Simulation summary

At the r2SCAN with a full core hole level, an O atom (neighbours Ga at 1.82 Å (which has 4 O), Ga at 1.89 Å (3 O), In at 2.06 Å (5 O); 3.01 Å from the defect) at an O vacancy (charge 0; the missing O was bonded to 2 In, 1 Ga and 1 Zn; nearest metals Ga at 1.4 Å, Zn at 1.6 Å, In at 2.5 Å, In at 2.9 Å and Ga at 3.1 Å) in amorphous InGaZnO4 of low density (5.53 g/cm³) (1 eV broadening, energy scale calibrated to ZnO's measured peak) (remark: such values missed their lab check; a learned potential made the glass) shows an oxygen K-edge photoabsorption onset (defined by σ reaching 0.25 Mb) of 532.44 eV, an O K-edge absorption centroid position in the 528–548 eV window of 538.66 eV, a X-ray absorption peak energy E_p (O K edge, 1st of 2 peaks) of 535.0 eV and an O K-edge absorption peak energy (2nd of 2 peaks) of 542.9 eV.
According to r2SCAN with a full core hole, an O atom (of a hydroxyl; neighbours In at 2.21 Å (which has 6 O), In at 2.32 Å (6 O), In at 2.34 Å (5 O); H at 0.993 Å; 0.99 Å from the defect) at interstitial H (charge +1; as a hydroxyl; nearest metals In at 2.5 Å, Ga at 2.7 Å, In at 2.7 Å, In at 2.9 Å and Ga at 2.9 Å) in amorphous 2:1:2 indium-gallium-zinc oxide (spectral broadening 1 eV, measured ZnO peak used as the energy calibration standard) (remark: such values missed their lab check; a learned potential made the glass) has an oxygen K-edge photoabsorption onset (defined by σ reaching 0.25 Mb) of 533.27 eV, an O K-edge absorption centroid position in the 528–548 eV window of 539.09 eV, a X-ray absorption peak energy E_p (O K edge, 1st of 2 peaks) of 534.7 eV and an O K-edge absorption peak energy (2nd of 2 peaks) of 538.6 eV.
At the LAK with a full core hole on r2SCAN geometries level, an O atom (of a hydroxyl; neighbours Zn at 1.97 Å (which has 4 O), Zn at 2.06 Å (4 O), Zn at 2.46 Å (5 O); H at 1.024 Å; 1.02 Å from the defect) at interstitial H (charge +1; as a hydroxyl; nearest metals Zn at 2.2 Å, Zn at 2.3 Å, In at 2.4 Å, Zn at 2.8 Å and In at 2.9 Å) in amorphous In-Zn-O with In:Zn = 1:1 (spectral broadening 1 eV, measured ZnO peak used as the energy calibration standard) (remark: such values missed their lab check; a learned potential made the glass) shows an oxygen K-edge photoabsorption onset (defined by σ reaching 0.25 Mb) of 533.06 eV, an O K-edge absorption centroid position in the 528–548 eV window of 539.44 eV, a X-ray absorption peak energy E_p (O K edge, 1st of 4 peaks) of 535.1 eV, an O K-edge absorption peak energy (2nd of 4 peaks) of 537.0 eV, an O K-edge XANES peak position (peak 3 of 4) of 540.1 eV and an energy position of peak 4 of 4 in the O K-edge X-ray absorption near-edge structure of 545.6 eV.
At the r2SCAN with a full core hole level, an O atom (neighbours In at 2.15 Å (which has 6 O), In at 2.17 Å (5 O), In at 2.22 Å (6 O), Zn at 2.34 Å (5 O)) in amorphous 5:1:6 indium-gallium-zinc oxide (quenched, defect-free, sample ID 1, 1 eV broadening applied, energy calibrant: measured ZnO peak) (remark: such values missed their lab check; a learned potential made the glass) shows an oxygen K-edge photoabsorption onset (defined by σ reaching 0.25 Mb) of 531.15 eV, an O K-edge absorption centroid position in the 528–548 eV window of 538.03 eV, a X-ray absorption peak energy E_p (O K edge, 1st of 3 peaks) of 532.8 eV, an O K-edge absorption peak energy (2nd of 3 peaks) of 537.7 eV and an O K-edge XANES peak position (peak 3 of 3) of 539.8 eV.
At the r2SCAN with half a core hole level, an O atom (neighbours Ga at 1.92 Å (which has 4 O), Zn at 1.99 Å (4 O), In at 2.15 Å (5 O), In at 2.48 Å (6 O); 2.55 Å from the defect) at an O vacancy (charge 0; the missing O was bonded to 2 In, 1 Ga and 1 Zn; nearest metals In at 1.4 Å, Ga at 1.7 Å, Zn at 2.5 Å, In at 2.5 Å and In at 3.7 Å) in amorphous In-Ga-Zn oxide (In:Ga:Zn = 3:1:1) (1 eV broadening, energy scale calibrated to ZnO's measured peak) (remark: such values missed their lab check; a learned potential made the glass) shows an oxygen K-edge photoabsorption onset (defined by σ reaching 0.25 Mb) of 531.85 eV, an O K-edge absorption centroid position in the 528–548 eV window of 538.59 eV, a X-ray absorption peak energy E_p (O K edge, 1st of 2 peaks) of 533.8 eV and an O K-edge absorption peak energy (2nd of 2 peaks) of 537.4 eV.
At the LAK with a full core hole on r2SCAN geometries level, an O atom (of a hydroxyl; neighbours Ga at 1.85 Å (which has 4 O), Zn at 2.12 Å (5 O); H at 0.968 Å; 0.97 Å from the defect) at interstitial H (charge +1; as a hydroxyl; nearest metals Ga at 2.4 Å, Zn at 2.5 Å, Zn at 2.8 Å, Zn at 2.9 Å and Zn at 2.9 Å) in amorphous 1:3:2 indium-gallium-zinc oxide (spectral broadening 1 eV, measured ZnO peak used as the energy calibration standard) (remark: such values missed their lab check; a learned potential made the glass) shows an oxygen K-edge photoabsorption onset (defined by σ reaching 0.25 Mb) of 533.38 eV, an O K-edge absorption centroid position in the 528–548 eV window of 539.32 eV, a X-ray absorption peak energy E_p (O K edge, 1st of 2 peaks) of 537.0 eV and an O K-edge absorption peak energy (2nd of 2 peaks) of 542.7 eV.
According to LAK with a full core hole on r2SCAN geometries, an O atom (neighbours In at 2.15 Å (which has 5 O), In at 2.16 Å (5 O), In at 2.30 Å (6 O), In at 2.33 Å (6 O); 1.95 Å from the defect) at an O vacancy (charge +2; the missing O was bonded to 4 In; nearest metals In at 2.0 Å, In at 2.2 Å, In at 2.3 Å, In at 3.0 Å and Ga at 3.2 Å) in amorphous In-Ga-O with In:Ga = 3:1 (spectral broadening 1 eV, measured ZnO peak used as the energy calibration standard) (remark: such values missed their lab check; a learned potential made the glass) has an oxygen K-edge photoabsorption onset (defined by σ reaching 0.25 Mb) of 530.98 eV, an O K-edge absorption centroid position in the 528–548 eV window of 538.27 eV, a X-ray absorption peak energy E_p (O K edge, 1st of 3 peaks) of 532.5 eV, an O K-edge absorption peak energy (2nd of 3 peaks) of 539.6 eV and an O K-edge XANES peak position (peak 3 of 3) of 546.7 eV.
At the r2SCAN with a full core hole level, an O atom (neighbours Ga at 1.77 Å (which has 4 O), Zn at 2.01 Å (5 O), In at 2.06 Å (6 O)) in amorphous 1:2:1 indium-gallium-zinc oxide (quenched, defect-free, sample ID 4, 1 eV broadening applied, energy calibrant: measured ZnO peak) (remark: such values missed their lab check; a learned potential made the glass) shows an oxygen K-edge photoabsorption onset (defined by σ reaching 0.25 Mb) of 531.98 eV, an O K-edge absorption centroid position in the 528–548 eV window of 538.60 eV, a X-ray absorption peak energy E_p (O K edge, 1st of 5 peaks) of 533.7 eV, an O K-edge absorption peak energy (2nd of 5 peaks) of 535.1 eV, an O K-edge XANES peak position (peak 3 of 5) of 539.2 eV and an energy position of peak 4 of 5 in the O K-edge X-ray absorption near-edge structure of 542.3 eV.
According to r2SCAN with a full core hole, an O atom (neighbours Ga at 1.86 Å (which has 4 O), In at 2.06 Å (5 O), In at 2.17 Å (3 O); 3.22 Å from the defect) at an O vacancy (charge 0; the missing O was bonded to 3 In; nearest metals In at 1.4 Å, In at 2.1 Å, In at 2.2 Å, In at 3.2 Å and In at 3.6 Å) in amorphous 10:1:1 indium-gallium-zinc oxide (spectral broadening 1 eV, measured ZnO peak used as the energy calibration standard) (remark: such values missed their lab check; a learned potential made the glass) has an oxygen K-edge photoabsorption onset (defined by σ reaching 0.25 Mb) of 531.34 eV, an O K-edge absorption centroid position in the 528–548 eV window of 538.16 eV, a X-ray absorption peak energy E_p (O K edge, 1st of 3 peaks) of 534.4 eV, an O K-edge absorption peak energy (2nd of 3 peaks) of 537.8 eV and an O K-edge XANES peak position (peak 3 of 3) of 539.5 eV.
According to LAK with a full core hole on r2SCAN geometries, an O atom (neighbours Zn at 1.96 Å (which has 4 O), In at 2.07 Å (5 O), In at 2.08 Å (5 O)) in amorphous 1:1:4 indium-gallium-zinc oxide (quenched, defect-free, sample ID 4, 1 eV broadening applied, energy calibrant: measured ZnO peak) (remark: such values missed their lab check; a learned potential made the glass) has an oxygen K-edge photoabsorption onset (defined by σ reaching 0.25 Mb) of 531.20 eV, an O K-edge absorption centroid position in the 528–548 eV window of 538.01 eV, a X-ray absorption peak energy E_p (O K edge, 1st of 4 peaks) of 532.6 eV, an O K-edge absorption peak energy (2nd of 4 peaks) of 534.8 eV, an O K-edge XANES peak position (peak 3 of 4) of 539.5 eV and an energy position of peak 4 of 4 in the O K-edge X-ray absorption near-edge structure of 544.2 eV.
According to r2SCAN with half a core hole, an O atom (of a hydroxyl; neighbours Zn at 2.03 Å (which has 4 O), Zn at 2.07 Å (4 O), In at 2.27 Å (6 O); H at 0.988 Å; 0.99 Å from the defect) at interstitial H (charge +1; as a hydroxyl; nearest metals Zn at 2.2 Å, Zn at 2.5 Å, Zn at 2.5 Å, In at 2.7 Å and Zn at 3.1 Å) in amorphous 1:1:2 indium-gallium-zinc oxide (spectral broadening 1 eV, measured ZnO peak used as the energy calibration standard) (remark: such values missed their lab check; a learned potential made the glass) has an oxygen K-edge photoabsorption onset (defined by σ reaching 0.25 Mb) of 533.97 eV, an O K-edge absorption centroid position in the 528–548 eV window of 539.80 eV and an O K-edge NEXAFS peak energy (sole peak) of 539.4 eV.
According to r2SCAN with a full core hole, an O atom (neighbours In at 2.07 Å (which has 6 O), In at 2.11 Å (5 O), In at 2.12 Å (5 O)) in amorphous 2:1:1 indium-gallium-zinc oxide (quenched, defect-free, sample ID 4, 1 eV broadening applied, energy calibrant: measured ZnO peak) (remark: such values missed their lab check; a learned potential made the glass) has an oxygen K-edge photoabsorption onset (defined by σ reaching 0.25 Mb) of 531.24 eV, an O K-edge absorption centroid position in the 528–548 eV window of 538.35 eV, a X-ray absorption peak energy E_p (O K edge, 1st of 4 peaks) of 533.2 eV, an O K-edge absorption peak energy (2nd of 4 peaks) of 537.6 eV, an O K-edge XANES peak position (peak 3 of 4) of 539.6 eV and an energy position of peak 4 of 4 in the O K-edge X-ray absorption near-edge structure of 544.5 eV.
At the r2SCAN with half a core hole level, the mean spectrum of 8 random O atoms in amorphous 1:3:6 indium-gallium-zinc oxide (quenched, defect-free, sample ID 4, 1 eV broadening applied, energy calibrant: measured ZnO peak) (remark: such values missed their lab check; a learned potential made the glass) shows an oxygen K-edge photoabsorption onset (defined by σ reaching 0.25 Mb) of 532.07 eV, an O K-edge absorption centroid position in the 528–548 eV window of 538.92 eV and an O K-edge NEXAFS peak energy (sole peak) of 537.7 eV.
According to r2SCAN with half a core hole, an O atom (neighbours Ga at 1.89 Å (which has 4 O), Zn at 2.08 Å (4 O), In at 2.14 Å (6 O), In at 2.40 Å (6 O)) in amorphous 4:1:1 indium-gallium-zinc oxide (quenched, defect-free, sample ID 3, 1 eV broadening applied, energy calibrant: measured ZnO peak) (remark: such values missed their lab check; a learned potential made the glass) has an oxygen K-edge photoabsorption onset (defined by σ reaching 0.25 Mb) of 532.30 eV, an O K-edge absorption centroid position in the 528–548 eV window of 538.37 eV, a X-ray absorption peak energy E_p (O K edge, 1st of 2 peaks) of 534.5 eV and an O K-edge absorption peak energy (2nd of 2 peaks) of 540.4 eV.
According to r2SCAN with a full core hole, an O atom (neighbours Ga at 1.81 Å (which has 4 O), Zn at 1.87 Å (4 O), In at 2.27 Å (6 O)) in amorphous 3:1:2 indium-gallium-zinc oxide (1 eV broadening applied, energies calibrated with the experimental ZnO peak, for defect-free quenched realization 3 after reorganising to a lower-energy structure) (remark: such values missed their lab check; a learned potential made the glass) has an oxygen K-edge photoabsorption onset (defined by σ reaching 0.25 Mb) of 531.85 eV, an O K-edge absorption centroid position in the 528–548 eV window of 538.87 eV, a X-ray absorption peak energy E_p (O K edge, 1st of 2 peaks) of 533.6 eV and an O K-edge absorption peak energy (2nd of 2 peaks) of 544.1 eV.
At the r2SCAN with half a core hole level, an O atom (neighbours Ga at 1.86 Å (which has 4 O), Zn at 1.98 Å (4 O), In at 2.19 Å (6 O), In at 2.21 Å (5 O); 3.99 Å from the defect) at an O vacancy (charge 0; the missing O was bonded to 3 In and 1 Zn; nearest metals In at 1.7 Å, In at 1.9 Å, Zn at 2.2 Å, In at 2.7 Å and In at 3.5 Å) in amorphous 5:1:3 indium-gallium-zinc oxide (spectral broadening 1 eV, measured ZnO peak used as the energy calibration standard) (remark: such values missed their lab check; a learned potential made the glass) shows an oxygen K-edge photoabsorption onset (defined by σ reaching 0.25 Mb) of 532.43 eV, an O K-edge absorption centroid position in the 528–548 eV window of 539.08 eV, a X-ray absorption peak energy E_p (O K edge, 1st of 2 peaks) of 535.7 eV and an O K-edge absorption peak energy (2nd of 2 peaks) of 543.5 eV.
According to LAK with a full core hole on r2SCAN geometries, the mean spectrum of 8 random O atoms in amorphous 4:2:3 indium-gallium-zinc oxide (quenched, defect-free, sample ID 4, 1 eV broadening applied, energy calibrant: measured ZnO peak) (remark: such values missed their lab check; a learned potential made the glass) has an oxygen K-edge photoabsorption onset (defined by σ reaching 0.25 Mb) of 531.68 eV, an O K-edge absorption centroid position in the 528–548 eV window of 538.55 eV and an O K-edge NEXAFS peak energy (sole peak) of 534.3 eV.